Q: What does LAK on r2SCAN geometries give for a Ga atom (bonded to 4 O at 1.81 to 1.91 Å) in InGaZnO4 in the amorphous phase (defect-free, quenched sample 4) (remark: such values missed their lab check; a learned potential made the glass)?
A: The quadrupole coupling C_Q of ⁷¹Ga is -12.5 MHz.

Task: estimate the r²SCAN result for the fcc Al symmetric tilt GB (Σ = 25, GB plane (534), tilt axis [11-2]) (remark: not checked against measurements).
Answer: work of separation 1.47 J/m²

Task: estimate the r²SCAN result for I4/mmm Pt2Si(112) under a thin melt-quenched SiO2 layer (layer of 40 atoms per nm², mean of 2 samples, 137 Å² surface cell) (remark: not checked against measurements; a learned potential made the layer).
Answer: fraction of reflected electrons that keep their in-plane wavevector 0.43 and fraction of electrons reflected into another band 0.37

Task: estimate the r²SCAN result for an In atom (bonded to 5 O; to 6 O without the defect; 2.31 Å from the defect) at an O vacancy (charge 0; the missing O was bonded to 3 In and 1 Zn; nearest metals Zn at 1.9 Å, In at 2.0 Å, In at 2.1 Å, In at 2.3 Å and In at 3.7 Å) in amorphous phase of In-Ga-Zn-O with 4:1:1 cation stoichiometry (remark: not checked against measurements; a learned potential made the glass; it may ionize in a larger cell; with the core hole its sign may differ).
Answer: initial-state In 1s binding-energy shift (relative to its element's mean in the defect-free film) 0.52 eV and initial-state In 1s binding-energy shift (relative to the same atom without the defect) 0.37 eV

Task: estimate the rev-vdW-DF2 result for cyclo[C(CH2CH3)(SiCl3)CHCHCHCH] on Ni-terminated δ-Ni2Si(100) (axes b < a < c).
Answer: shortest bond from adsorbate C to surface Ni 2.08 Å, longest C-C bond length within the adsorbate 1.53 Å, C-Si bond length within the adsorbate 1.94 Å and Si-Cl bond length within the adsorbate 2.06 Å

Task: estimate the scalar-relativistic CCSD(T) result for an isolated neutral Sr–Sn atom pair (lowest electronic state found, relative to the separate atoms) (remark: not checked against measurements).
Answer: interaction energy (0.4 Å apart) 5331.5 eV, interaction energy (0.45 Å apart) 3776.2 eV, interaction energy (0.5 Å apart) 2767.8 eV, interaction energy (0.6 Å apart) 1599.5 eV, interaction energy (0.7 Å apart) 965.6 eV and interaction energy (0.8 Å apart) 583.0 eV

Task: estimate the ωB97M-V/SMD//B3LYP-D4 with 12 explicit outer waters result for the reaction [Ti(OH)4(H2O)2] + Br⁻ + H⁺ ⇌ [TiBr(OH)3(H2O)2] + H2O in aqueous solution (remark: not checked against measurements, and ωB97M-V/SMD's mean absolute error on binding constants is 1.8 log units).
Answer: log10 of the equilibrium constant at 25 °C -1.6 and standard Gibbs energy of reaction at 25 °C 9.4 kJ/mol

Q: What does r²SCAN give for an O atom (bonded to 2 In and 2 Zn; 3.90 Å from the defect) (the higher in coupling of 2 such) at an O vacancy holding one H (charge -1; as H on metal; the missing O was bonded to 1 In and 3 Zn; nearest metals In at 1.4 Å, Zn at 1.8 Å, Zn at 2.1 Å, Zn at 2.7 Å and Zn at 3.3 Å) in amorphous ternary oxide containing indium and zinc in a mole ratio of 1 to 3 (remark: such values missed their lab check; a learned potential made the glass; it may ionize in a larger cell; metals trap two of the electrons, and in HSE06 such forms are almost never as stable as charge +1)?
A: The quadrupole coupling C_Q of ¹⁷O is 2.05 MHz and the field-gradient asymmetry η is 0.65.

Task: estimate the optB88-vdW//rev-vdW-DF2 result for the elementary step cyclo[C(CCH3)CHCH(O)CHCH]* + O* -> cyclo[C(CCH2)CHCH(O)CHCH]* + OH* on the Ru(10-11) surface (remark: the same calculation in rev-vdW-DF2 missed its lab check).
Answer: activation barrier from the separately adsorbed reactants 1.40 eV

Q: What does r2SCAN + SOC give for Zr2Ni2In in P4/mbm (r2SCAN structure)?
A: The ballistic conductance per area (across the (001) plane) is 0.731 ×10¹⁵ S/m², the ballistic conductance per area (across the (100) plane) is 0.317 ×10¹⁵ S/m², the ballistic conductance per area (across the (110) plane) is 0.298 ×10¹⁵ S/m², the ballistic conductance per area (across the (101) plane) is 0.677 ×10¹⁵ S/m² and the ballistic conductance per area (across the (111) plane) is 0.638 ×10¹⁵ S/m².

Q: What does transition-state theory on ωB97M-V//r2SCAN+rVV10 give for the reaction O-H* + Hf(NEtMe)4 → O-Hf(NEtMe)3* + HNEtMe (Hf(NEtMe)4 = tetrakis(ethylmethylamido)hafnium) at a full inhibitor layer of trimethoxy(propyl)silane (bound by Si(nPr)(OMe)3 + H* → SiC5H13O2* + CH4O; 2.8 per nm²), less one molecule per cell, on amorphous SiO2 with 4.1×10¹⁴ OH/cm² (1.45 nm² cell, gas at 10 Pa) (remark: not checked against measurements; one patch of a glass that a learned potential made; the slab has a lower form; with estimated vibrations)?
A: The Arrhenius activation energy of desorption of the gaseous product (250 °C) is 0.81 eV and the log10 of the rate constant of desorption of the gaseous product in s⁻¹ (250 °C) is 10.2.

Q: What does PBE0-D3(BJ)//ωB97X-D3(BJ) give for the gas-phase dissociative electron attachment e⁻ + Mo(NtBu)(NMe2)2 → Mo(NMe2)2 + NtBu⁻ (remark: not checked against measurements; the double hybrid and the other functionals disagree; a ground state's spin is unsure)?
A: The thermochemical threshold energy at 0 K is 4.14 eV.

Task: estimate the a collision-limit estimate on PBE0-D3(BJ) result for the gas-phase reaction ZrCp2I2 → ZrCp2I + I (remark: not checked against measurements).
Answer: log10 of an upper bound on the high-pressure rate constant in s⁻¹ (200 °C) -14.1, log10 of an upper bound on the high-pressure rate constant in s⁻¹ (300 °C) -8.7 and log10 of an upper bound on the high-pressure rate constant in s⁻¹ (400 °C) -4.9

Task: estimate the transition-state theory on ωB97M-V//r2SCAN+rVV10 result for HfCl4 adsorbed on (-111) facet of monoclinic HfO2 bearing 2.3 terminal and 2.3 bridging hydroxyl (OH) groups per square nanometer (1.31 nm² cell) (remark: not checked against measurements).
Answer: Arrhenius activation energy of molecular desorption (250 °C) 3.09 eV, log10 of the rate constant of molecular desorption in s⁻¹ (150 °C) -19.1, log10 of the rate constant of molecular desorption in s⁻¹ (250 °C) -12.0, log10 of the rate constant of molecular desorption in s⁻¹ (350 °C) -7.3 and log10 of the rate constant of molecular desorption in s⁻¹ (450 °C) -3.9

Q: What does harmonic transition-state theory on RPBE//rev-vdW-DF2 give for the conversion of adsorbed AlH(CH3)2F and adsorbed RuF4 into adsorbed Al(CH3)2F and adsorbed RuHF4 on Al-terminated RuAl(100) (remark: the barrier may be too low, as DFT didn't follow the whole path; a much lower path may exist)?
A: The log10 of the forward rate constant in s⁻¹ (200 °C, per site at unit coverages) is -1.9, the log10 of the forward rate constant in s⁻¹ (300 °C, per site at unit coverages) is 0.8, the log10 of the forward rate constant in s⁻¹ (400 °C, per site at unit coverages) is 2.6 and the log10 of the backward rate constant in s⁻¹ (300 °C, per site at unit coverages) is 4.8.

Task: estimate the ωB97M-V//ωB97X-D3(BJ) result for gaseous BCl(OSiH3) (name: chloro(siloxo)boron) (remark: not checked against measurements).
Answer: adiabatic electron affinity (the anion is rearranged) 2.62 eV

Q: What does r2SCAN+rVV10 give for the reaction [C5H7O2]* + Ru(dmbd)(CO)3 → [C5H7O2]Ru(dmbd)(CO)2* + CO (Ru(dmbd)(CO)3 = tricarbonyl(2,3-dimethylbutadiene)ruthenium) at a full inhibitor layer of acetylacetone (enol) (bound by Hacac → C5H7O2* + ½ H2; 2.7 per nm²) on bare Cu(111) (1.48 nm² cell)?
A: The reacting Ru-O distance at the transition state is 2.66 Å and the reacting Ru-C distance at the transition state is 2.75 Å.

Q: What does B2GP-PLYP-D3(BJ)//ωB97X-D3(BJ) give for gaseous Zr(MeCp)2Me⁻ (singlet, anion of: methylbis(methylcyclopentadienyl)zirconium) (remark: a ground state's spin is unsure)?
A: The electronic energy of the triplet relative to the singlet is 0.20 eV.

Task: estimate the transition-state theory on ωB97M-V//r2SCAN+rVV10 result for the reaction O-H* + Ru(tmm)(CO)3 → O-Ru(CO)3(tmm·H)* (Ru(tmm)(CO)3 = tricarbonyl(trimethylenemethane)ruthenium) on W native oxide, modeled as a-WO3 with 4.1 OH/nm² (1.46 nm² cell, gas at 10 Pa) (remark: r2SCAN+rVV10 missed its lab check on sticking probabilities; one patch of a glass that a learned potential made).
Answer: Arrhenius activation energy of the reaction from the adsorbed state (250 °C) 0.81 eV, log10 of the rate constant of the reaction from the adsorbed state in s⁻¹ (250 °C) 4.8, log10 of the reverse rate constant in s⁻¹ (250 °C) 1.1 and log10 of the forward rate per site in s⁻¹, ignoring the reverse reaction (250 °C) -2.2

Task: estimate the r2SCAN+rVV10 result for single Ta atom on suspended single-layer 1T-TiS2 with one V_S in the top face (remark: this method missed its lab check; the atom pulls one of the sheet's from its place).
Answer: binding energy (at its deepest site, against the free atom, positive if bound) 6.94 eV, energy relative to the free atom (at the transition state for passing through) -5.17 eV, energy relative to bulk Ta (at its deepest site) 1.37 eV, energy relative to bulk Ta (at the transition state for passing through) 3.14 eV, energy relative to an adatom on the pristine sheet (at its deepest site) -0.43 eV and energy relative to an adatom on the pristine sheet (at the transition state for passing through) 1.34 eV

Task: estimate the r²SCAN result for interstitial H in amorphous Ga-Zn oxide (Ga:Zn = 1:2) (charge -1, with H bonded to Zn at 1.58 Å, Zn at 1.96 Å, and 2.61 Å from the nearest O) (remark: a learned potential made the glass; this method's wavenumbers just missed their lab check).
Answer: highest harmonic wavenumber of H 1677 cm-1 and Bader charge of H -0.39 e

Q: What does DD-RSH-CAM give for Cu on Si's site in Si2ON2 in Cmc21 (remark: this method missed its lab check on levels)?
A: The emission width at 300 K (electron capture at charge -1) is 0.75 eV.

Q: What does transition-state theory on HSE06//r2SCAN+rVV10 with r2SCAN+rVV10's prefactor give for a single Rh adatom on clean α-Al2O3(0001) (remark: the same calculation in r2SCAN+rVV10 missed its lab check on barriers)?
A: The rate per path of hopping in the easiest direction (25 °C) is 1e+07 s⁻¹, the rate per path of hopping in the easiest direction (100 °C) is 1.2e+08 s⁻¹, the rate per path of hopping in the easiest direction (250 °C) is 2.1e+09 s⁻¹ and the rate per path of hopping in the easiest direction (400 °C) is 1e+10 s⁻¹.

Q: What does r²SCAN give for wurtzite AlN alloyed with Be and Zr at 16.7% and 16.7% of the cation sites, respectively (stress-free, one quasi-random Al32Be8Zr8N48 cell)?
A: The longitudinal sound speed along c at open circuit is 9.08 km/s.

Task: estimate the rev-vdW-DF2 result for CH3C(CH2)N(a) → CH3C(CH)N(a) + H(a) on the Co(0001) facet (remark: this method missed its lab check).
Answer: activation barrier from the adsorbed reactant 0.48 eV

Task: estimate the HSE result for V_O near the a-HfO2/a-In3GaZn2O8 interface (5.5 Å into the amorphous In3GaZn2O8 from interface 2, at a site bonded to 1 Ga + 1 In + 1 Zn) (remark: one site in one model; a metastable level; the glass itself may hold the carrier; this method missed its lab check; includes rebonding).
Answer: vertical level above valence band of amorphous In3GaZn2O8 (charge +1 to 0) 3.09 eV, relaxation energy after the vertical transition (charge +1 to 0) 0.86 eV, vertical level above valence band of amorphous In3GaZn2O8 (charge 0 to +1) 1.00 eV, relaxation energy after the vertical transition (charge 0 to +1) 1.23 eV and mass-weighted displacement ΔQ between the charge states (+1/0) 10.8 amu^½ Å

Q: What does transition-state theory on HSE06-D3(BJ)//r2SCAN+rVV10 give for the reaction N-H* + RuO4 → N-RuO3(OH)* on OH/NH-covered β-Si3N4(0001), with 6.0 OH nm⁻² and 6.0 NH nm⁻² (1.50 nm² cell, gas at 10 Pa) (remark: r2SCAN+rVV10 missed its lab check on sticking probabilities; a lower path may exist; the slab has a lower form; with estimated vibrations)?
A: The log10 of the rate constant of the reaction from the adsorbed state in s⁻¹ (250 °C) is -10.6.

Task: estimate the HISS result for a Si dangling bond (backed by three Si, a model of the Pb1 centre) with Al in place of the Si near the interface of SiO2 on (001) silicon (0.7 Å into the Si from interface 2) (remark: one site in one model; shallow levels aren't counted).
Answer: stable charge across the gap of Si 0.00 e

Task: estimate the RPBE result for a copper adatom on zirconium (0001) (remark: the same calculation in r2SCAN+rVV10 missed its lab check on barriers; the program warned about an electronic state; the slab's magnetism may be an artefact).
Answer: hopping diffusion barrier in the easiest direction 0.065 eV

Task: estimate the LDA result for the polar o-phase of ZrO2 (Pca2_1) with Si substituting 3.12% of the cations and 3.12% of the O sites left vacant without charge compensation (stress-free, one quasi-random Zr31SiO62 cell, uniform polarization reversal with oxygen crossing the cation planes, through Pbcm) (remark: not checked against measurements).
Answer: switching barrier 119.3 meV per formula unit, energy of the reversed state relative to the start, with the dopants left in place 19.9 meV per formula unit and spontaneous polarization (half the charge switched along c) 70.0 μC/cm²

Task: estimate the ωB97X-D3(BJ) result for the transition state of the gas-phase reaction Hf(MeCp)2(CH3)2 + B(OH)(OSiH3)2 → Hf(OB(OSiH3)2)(MeCp)(CH3)2 + MeCpH (singlet path; second reactant: a molecular model of boron's hydroxyl; surface modeled: silica; MeCpH: 1-methylcyclopentadiene).
Answer: magnitude of the imaginary frequency 1210 cm-1 and total Hirshfeld charge on the first reactant's atoms 0.08 e

Task: estimate the B2GP-PLYP-D3(BJ)//ωB97X-D3(BJ) result for the gas-phase dissociation HfCpH3 → HfCpH2 + H (remark: not checked against measurements).
Answer: bond dissociation energy at 0 K 3.30 eV